First-principles data

DFT (r2SCAN) predicts that Ta<sub>6</sub>Mg<sub>3</sub>O<sub>11</sub> (P-3m1) has a compression modulus of 204 GPa.